N interstitial migration in hexagonal molybdenum phosphide (MoP) (P-6m2, #187) (highest saddle point for 3D diffusion, N coordinated by 1 P and 1 Mo, host P displaced from lattice sites) was studied in DFT (r2SCAN), where its ħω of N (softer of two modes perpendicular to the path, fixed host) equals 35 meV and its energy ħω of the higher of the two N modes transverse to the diffusion path (frozen lattice) equals 128 meV.
Within r2SCAN molecular dynamics, one impact of a neutral 50 eV Ar atom on fluorinated monoclinic HfO2(-111), with 18.3 F per nm², after adding 6.1 HF per nm² (incidence ⊥ surface, H 1.12 Å off the incident axis at depth 2.2 Å, O 0.58 Å off it at depth 2.9 Å, slab T = 0 K, depth from the top host atom (+ below, − above)) (remark: the total energy wasn't well conserved; one trajectory, not a mean) is found to have a kinetic energy carried by the projectile 269.9 fs into the trajectory of 5.50 eV.
Within rev-vdW-DF2, the band of the Hf-O stretch of O bonded to two Al and Hf (mixed with the Al-O stretch of O bonded to two Al and Hf; one mode per cell) at the reacting site after the step O-HfCl3* + H2O → O-HfCl2(OH)* + HCl (earlier: HfCl4 binds at O-H and loses Cl as HCl) on hydroxylated α-Al2O3(0001) surface with 15.3 bridging OH groups per nm² (1.4 nm² supercell) (remark: the product may have lower forms) is found to have an average bond length for the stretching mode of 1.989 Å.
Within LAK on r2SCAN geometries, an In atom (bonded to 6 O at 2.12 to 2.39 Å) in amorphous In-Ga oxide (In:Ga = 1:2) (defect-free, quenched sample 3) (remark: such values missed their lab check, which had only other elements; a learned potential made the glass; the sign means little, as η is near 1) is found to have a ¹¹⁵In NMR quadrupolar coupling parameter C_Q of -137 MHz.
cubic ceria (CeO2) (Fm-3m, #225) (CaF2-type, under uniaxial tensile stress along [100]) was studied in HSE06 on r2SCAN geometries (remark: the same calculation in r2SCAN missed its lab check; in r2SCAN an instability sets in before the peak), where its theoretical tensile strength (estimated at the strain of the r2SCAN stress peak) equals 88.8 GPa.
Within r2SCAN+rVV10, a wurtzite-structured Al0.86B0.14N(0001) thin film with titanium (0001) top and bottom electrodes shorted together (film 8 cation planes thick, ordered alloy, zigzag chains of the rarer cation, hcp Ti coherently strained to the film, one domain, plane 1 next to the interface the polarization points away from) (remark: not checked against measurements; an electrode reconstructed; an interface reacted) is found to have a cation–anion polar displacement along the film normal in cation plane 7 of 0.56 Å and a cation–anion polar displacement along the film normal in cation plane 8 of -0.38 Å.
Within DFT (r2SCAN), an O atom (bonded to 3 Ga; 3.11 Å from the defect) at an O vacancy holding one H (charge +1; as H on metal; the missing O was bonded to 2 Ga and 2 Zn; nearest metals Ga at 2.2 Å, Zn at 2.4 Å, Ga at 2.4 Å, Zn at 2.6 Å and Ga at 3.5 Å) in amorphous Ga-Zn oxide (Ga:Zn = 2:1) (remark: such values missed their lab check; a learned potential made the glass; the sign means little, as η is near 1) is found to have a C_Q(¹⁷O) of 4.13 MHz and an asymmetry parameter η of the electric field gradient tensor of 0.94.
Sb on Zn's site in ZnInGaO4 (R3m) (ordered model, charge +2, 1 unpaired electron, no free-carrier scattering, 1e20 defects/cm³, averaged over directions) was studied in HSE06 (partly with r2SCAN force constants) + T-matrix and Boltzmann transport (remark: the same calculation in r2SCAN missed its lab check on dopants that give free carriers; the defect's scattering is probably a little low; leaves out scattering by the defect's spin or reorientation; the real, disordered material conducts heat much less well), where its lattice thermal conductivity κL at room temperature including only the force-constant perturbation of the defect equals 13.1 W/m·K.
the breaking of the silicon-silicon bond in SiF3-SiH2OH (a molecular model of silicon) by the F⁻ ion in water (3 additional explicit water molecules, 1 M etchant, associative pathway, not the lowest path found) was studied in DLPNO-CCSD(T)/CBS//B3LYP-D4 plus ωB97M-V/SMD solvation (remark: this method missed its lab check), where its Gibbs free energy of activation ΔG‡ at 25 °C for the greatest climb from the reactants or any previously reached minimum equals 94.3 kJ mol⁻¹.
aq. ClO⁻ oxidation of GeH3-SiH3 (Ge-Si bond, cluster model for SiGe) (microsolvated by 3 additional H2O, etchant at 1 M, multistep oxidative route, not the lowest identified) was studied in ωB97M-V/SMD//B3LYP-D4 (remark: this method missed its lab check; the vibrations don't confirm a saddle; only the oxidant's O transfer was searched, and its Cl transfer may be much faster; ωB97M-V's barriers for Ge and SiGe are far above those from measured etch rates), where its Gibbs free energy of activation ΔG‡ at 25 °C for the greatest climb from the reactants or any previously reached minimum equals 62.8 kJ mol⁻¹.
Within optB88-vdW//rev-vdW-DF2, the reaction CH3CH(CH3)OH* → CH3CH(CH3)O* + H* on Mo(110) precovered with 4.5 N(CH3)2 per nm² (1.12 nm² cell) (remark: the same calculation in rev-vdW-DF2 missed its lab check on clean surfaces' barriers; the layer rearranges into a higher form than its reference, and a lower one may exist; any barrier to entering the layer is left out) is found to have a transition-state energy relative to the gas-phase reactant of -0.02 eV.
a shorted capacitor of wurtzite AlN (0001) on Pt(111) and under Ti-ended TiN(111) (8 cation planes thick, fcc Pt and rock-salt TiN strained to fit the film, abrupt single-domain model) was studied in TASK on r2SCAN+rVV10 geometries (remark: not checked against measurements; an electrode reconstructed; such voltages were far off in lab checks, mostly with the wrong sign), where its built-in voltage (ΦBn,top − ΦBn,bottom)/q at D = 0 equals -1.30 V.